{"formula": "hydroxylated monoclinic HfO2(-111), with 2.3 terminal OH and 2.3 bridging OH per nm²", "case": "O atom (in MoO2; bonded to Mo) of the adsorbed product of the step O-H* + O-MoO2Cl* → (O)2MoO2* + HCl (earlier: MoO2Cl2 binds at O-H and loses Cl as HCl), coverage 0.76 per nm²", "xc": "r2SCAN+rVV10", "remark": "the product may have lower forms", "bond length O-Mo [Å]": 1.68, "height above the adsorbate-free surface's top heavy atom [Å]": 2.4}
{"formula": "bare diamond(100), with symmetric dimers (2×1)", "case": "O atom (bonded to Mo) of intact adsorbed MoO2Cl2, coverage = 0.99/nm2", "xc": "r2SCAN+rVV10", "remark": "partly dissociated, with a bond stretched by over 18%", "bond length O-Mo [Å]": 1.66, "height above the adsorbate-free surface's top heavy atom [Å]": 2.7}